Calculated properties

## H grain-boundary diffusion in the (10-11)[1-210] symmetric tilt GB of HCP Ti
DFT-r2SCAN results
remark: this method missed its lab check
segregation energy from its most stable site in bulk Ti (negative if bound): -0.09 eV